DFT results

We ran WC on Sr2CN2F2 (P-3m1) (remark: without LO-TO splitting) and found that its highest Γ-point phonon frequency is 2119 1/cm.